We ran DFT-r2SCAN on monoclinic Pt2GaSn (P2_1/m) and found that its interband part of Im ε(ω) at a photon energy of 0.5 eV is 44, its interband part of Im ε(ω) at a photon energy of 0.75 eV is 26, its interband part of Im ε(ω) at a photon energy of 1 eV is 20, its interband part of Im ε(ω) at a photon energy of 1.25 eV is 19, its interband part of Im ε(ω) at a photon energy of 1.5 eV is 15 and its interband part of Im ε(ω) at a photon energy of 2 eV is 12.